First-principles data

adsorbed (CH3)3In on a bare IrO2(110) surface, coverage 0.83 per nm², reacted: split into InCH3 (on Ir and O), CH3 (on O) and CH3 (on Ir), 2 In-C bonds opened / vdW-DF2 (remark: distant slab atoms move, so it may depend on the cell's size; the thin slab distorts) / minimum In-Ir distance between adsorbate In and surface Ir 2.70 angstrom